| Formula | Symmetry | Method | m_e* [m0] |
|---|---|---|---|
| Pr2Br5 | P21/m | r2SCAN+rVV10 | 1.90 |
| NaMgF3 | Pm-3m | r2SCAN meta-GGA | 0.56 |
| trigonal K3ErV2O8 | - | r2SCAN meta-GGA | 1.80 |
| Ag2HgGeSe3S | Cm, no. 8 | r2SCAN+rVV10 | 0.11 |
| Ge3(PO4)F3 | P1, no. 1 | r2SCAN meta-GGA | 1.50 |
| Mg5SnO4(BO3)2 | C2/m | r2SCAN meta-GGA | 0.47 |
| Ag6Cl5F | C2/m, no. 12 | r2SCAN meta-GGA | 0.31 |
| Rb2SnAs2 | Ibam, no. 72 | r2SCAN+rVV10 | 0.24 |
| Y9AlSi3S21 | R3, no. 146 | r2SCAN meta-GGA | 0.98 |
| silver(I) orthoborate | R-3c, no. 167 | r2SCAN meta-GGA | 0.60 |
| orthorhombic KCdF3 | Pnma | r2SCAN meta-GGA | 0.50 |
| BaMnS3 | P63/mmc | r2SCAN meta-GGA | 0.72 |
| Ge2P2Se6 | Pc, no. 7 | r2SCAN+rVV10 | 0.65 |
| CuScSe2 | P2/m, no. 10 | r2SCAN meta-GGA | 0.47 |
| Sr5N2Se2 | C2/m, no. 12 | r2SCAN+rVV10 | 0.30 |
| PbPrO2Cl | P2_1/m, no. 11 | r2SCAN meta-GGA | 1.10 |
| BaCaGe | P4/nmm, no. 129 | r2SCAN meta-GGA | 0.18 |
| C4H12Si | Pnma, no. 62 | r2SCAN+rVV10 | 0.60 |
| C2H14B2N2 | P21/c | r2SCAN+rVV10 | 1.20 |
| C6H14N8O2 | C2/c | r2SCAN+rVV10 | 8.70 |
| Mg3Te2Se | Cc, no. 9 | r2SCAN+rVV10 | 0.21 |
| ZnCoO3 | P-1, no. 2 | r2SCAN+U | 3.30 |
| C16H18N4O4 | P-1 | r2SCAN+rVV10 | 3.10 |
| CuIn5Te8 | C2 | r2SCAN+rVV10 | 0.16 |